With DFT (PBE), we obtain for the (11-20) surface of wurtzite InP [P63mc] (6.3 Å film) a surface energy σ of 0.56 J m⁻². In experiments on InP (F-43m), the surface energy is 0.86 J/m² ((110) face, fracture surface energy).